formula  space group  case  theory  remark  interstitial P–vacancy binding energy without zero-point correction (positive = attractive) [eV]  vacancy trap binding energy for the phosphorus interstitial (attraction positive, r2SCAN ZPVE included) [eV]
WC  No. 187  bound P–vacancy pair, with the vacancy on the C site,, P next to 6 W and 8 C  PBEsol on rescaled r2SCAN geometries  not checked against measurements; the small cell strains the interstitial, raising its energy  7.41  7.41